DFT results

crystal	space group	case	theory	remark	result
GeSi3	P-4m2	Li on Ge's site, an ordered alloy	DFT (r2SCAN)	the spin is unsure	unpaired electron count at charge 0 1; unpaired electron count at charge -2 1; Li site-projected magnetic moment inside the PAW augmentation sphere, defect charge -2 0.04 μ_B
Si2ON2	Cmc21	interstitial Ni	DFT (r2SCAN)	a lower state may be missing	unpaired electron count at charge +2 2; unpaired electron count at charge +1 1; unpaired electron count at charge 0 0.0; unpaired electron count at charge -1 1; unpaired electron count at charge -2 0.0; Ni site-projected magnetic moment inside the PAW augmentation sphere, defect charge +2 1.62 μ_B
wurtzite ZnO	P63mc	Pd on Zn's site	DFT (r2SCAN)	the spin is unsure	unpaired electron count at charge +1 3; unpaired electron count at charge 0 2; unpaired electron count at charge -1 1; Pd site-projected magnetic moment inside the PAW augmentation sphere, defect charge +1 1.54 μ_B; Pd site-projected magnetic moment inside the PAW augmentation sphere, defect charge 0 1.24 μ_B; Pd site-projected magnetic moment inside the PAW augmentation sphere, defect charge -1 0.60 μ_B
ferroelectric orthorhombic ZrO2	-	In_{Zr}	DFT (r2SCAN)	-	unpaired electron count at charge +1 0.0; unpaired electron count at charge 0 1; unpaired electron count at charge -1 0.0
2H-WSe2	-	F_{Se}	r2SCAN+rVV10	-	unpaired electron count at charge +1 0.0; unpaired electron count at charge 0 1; unpaired electron count at charge -1 0.0; F site-projected magnetic moment inside the PAW augmentation sphere, defect charge 0 0.04 μ_B
tetragonal PbTiO3	P4mm	W on Pb's site	DFT (r2SCAN)	the spin is unsure	unpaired electron count at charge +4 0.0; unpaired electron count at charge +3 1; unpaired electron count at charge +2 2; W site-projected magnetic moment inside the PAW augmentation sphere, defect charge +3 0.87 μ_B; W site-projected magnetic moment inside the PAW augmentation sphere, defect charge +2 1.64 μ_B
ZnInGaO4	No. 160	Sb_{Zn}	DFT (r2SCAN)	-	unpaired electron count at charge +3 0.0; unpaired electron count at charge +2 1; unpaired electron count at charge +1 0.0; Sb site-projected magnetic moment inside the PAW augmentation sphere, defect charge +2 0.16 μ_B
A-type La2O3	-	Se_{O}, substitutional site 1a, first coordination shell 6 × La and 6 × O, average site-to-neighbour distance 2.94 Å	DFT (r2SCAN)	-	unpaired electron count at charge 0 0.0; unpaired electron count at charge -1 1; Se site-projected magnetic moment inside the PAW augmentation sphere, defect charge -1 0.00 μ_B
cuprite Cu2O	-	Zn_{i}	DFT (r2SCAN)	the spin is unsure; a lower state may be missing; the guest may have taken a host atom's site	unpaired electron count at charge +2 0.0
B4C	No. 8	As_{i}	DFT (r2SCAN)	the spin is unsure; a lower state may be missing	unpaired electron count at charge -1 0.0; unpaired electron count at charge -3 0.0
ordered In0.125Al0.875N	No. 8	Ir_{Al}, atomically ordered alloy, substitution at the 4b Wyckoff site, 4 neighbouring N atoms, average site–N distance 1.90 Å	DFT (r2SCAN)	the spin is unsure	unpaired electron count at charge +2 0.0; unpaired electron count at charge +1 1; unpaired electron count at charge 0 2; Ir site-projected magnetic moment inside the PAW augmentation sphere, defect charge +1 0.55 μ_B; Ir site-projected magnetic moment inside the PAW augmentation sphere, defect charge 0 1.19 μ_B
YAl3N4	No. 8	Ru_{Al}, ordered alloy, Wyckoff position 2a, coordinated by 4 N at an average distance of 1.95 Å	DFT (r2SCAN)	the spin is unsure	unpaired electron count at charge +3 2; unpaired electron count at charge +2 1; unpaired electron count at charge +1 0.0; unpaired electron count at charge 0 1; unpaired electron count at charge -1 2; Ru site-projected magnetic moment inside the PAW augmentation sphere, defect charge +3 1.05 μ_B
zinc blende ZnSe	No. 216	Fe_{Zn}	DFT (r2SCAN)	-	unpaired electron count at charge +1 5; unpaired electron count at charge 0 4; unpaired electron count at charge -1 3; Fe site-projected magnetic moment inside the PAW augmentation sphere, defect charge +1 3.73 μ_B; Fe site-projected magnetic moment inside the PAW augmentation sphere, defect charge 0 3.44 μ_B; Fe site-projected magnetic moment inside the PAW augmentation sphere, defect charge -1 2.75 μ_B
c-In2O3	-	Rh_{In}, 8a site, CN = 6 (O), d_avg = 2.18 Å	DFT (r2SCAN)	the spin is unsure	unpaired electron count at charge +3 3; unpaired electron count at charge +2 2; unpaired electron count at charge +1 1; unpaired electron count at charge 0 0.0; Rh site-projected magnetic moment inside the PAW augmentation sphere, defect charge +3 1.33 μ_B; Rh site-projected magnetic moment inside the PAW augmentation sphere, defect charge +2 1.21 μ_B
HfO2	No. 29	Ca_{Hf}	DFT (r2SCAN)	-	unpaired electron count at charge 0 0.0; unpaired electron count at charge -1 1; unpaired electron count at charge -2 0.0
zinc-blende InSb	F-43m	Ta on In's site	r2SCAN+rVV10	the spin is unsure	unpaired electron count at charge +2 0.0; unpaired electron count at charge +1 1; unpaired electron count at charge 0 2; Ta site-projected magnetic moment inside the PAW augmentation sphere, defect charge +1 0.69 μ_B; Ta site-projected magnetic moment inside the PAW augmentation sphere, defect charge 0 1.19 μ_B
α-Si3N4	-	Au_{Si}, 6c Wyckoff site, 4 N neighbors, mean distance 1.74 Å	DFT (r2SCAN)	the spin is unsure	unpaired electron count at charge +2 1; unpaired electron count at charge 0 1; unpaired electron count at charge -2 1; unpaired electron count at charge -3 0.0; Au site-projected magnetic moment inside the PAW augmentation sphere, defect charge +2 0.20 μ_B; Au site-projected magnetic moment inside the PAW augmentation sphere, defect charge 0 0.27 μ_B
sapphire (Al2O3)	-	Re_{Al}	DFT (r2SCAN)	the spin is unsure	unpaired electron count at charge -2 0.0; Re site-projected magnetic moment inside the PAW augmentation sphere, defect charge +3 0.80 μ_B; Re site-projected magnetic moment inside the PAW augmentation sphere, defect charge +2 1.63 μ_B; Re site-projected magnetic moment inside the PAW augmentation sphere, defect charge +1 2.51 μ_B; Re site-projected magnetic moment inside the PAW augmentation sphere, defect charge 0 1.71 μ_B; Re site-projected magnetic moment inside the PAW augmentation sphere, defect charge -1 0.87 μ_B
WO3	No. 14	Ga_{W}	DFT (r2SCAN)	-	unpaired electron count at charge +2 1; unpaired electron count at charge +1 0.0; unpaired electron count at charge 0 1; unpaired electron count at charge -1 0.0; unpaired electron count at charge -3 0.0
GeAsSe	No. 52	Si_{Se}	r2SCAN+rVV10	-	unpaired electron count at charge +2 0.0; unpaired electron count at charge 0 0.0; unpaired electron count at charge -1 1; unpaired electron count at charge -2 0.0; Si site-projected magnetic moment inside the PAW augmentation sphere, defect charge -1 0.14 μ_B
trigonal YOF	-	Na_{Y}	DFT (r2SCAN)	the spin is unsure	unpaired electron count at charge 0 0.0; unpaired electron count at charge -1 1; unpaired electron count at charge -2 0.0; Na site-projected magnetic moment inside the PAW augmentation sphere, defect charge -1 0.00 μ_B
rutile SnO2	P42/mnm	Se on O's site	DFT (r2SCAN)	-	unpaired electron count at charge +6 0.0; unpaired electron count at charge +4 0.0; unpaired electron count at charge +2 0.0; unpaired electron count at charge +1 1; unpaired electron count at charge 0 0.0
alpha-AlF3	R-3c	Co on Al's site	DFT (r2SCAN)	-	unpaired electron count at charge 0 4; unpaired electron count at charge -1 3; Co site-projected magnetic moment inside the PAW augmentation sphere, defect charge 0 3.28 μ_B; Co site-projected magnetic moment inside the PAW augmentation sphere, defect charge -1 2.77 μ_B
zinc-blende GaP	F-43m	Ni on Ga's site	DFT (r2SCAN)	-	unpaired electron count at charge 0 3; unpaired electron count at charge -1 2; unpaired electron count at charge -2 1; unpaired electron count at charge -3 0.0; Ni site-projected magnetic moment inside the PAW augmentation sphere, defect charge 0 1.27 μ_B; Ni site-projected magnetic moment inside the PAW augmentation sphere, defect charge -1 1.08 μ_B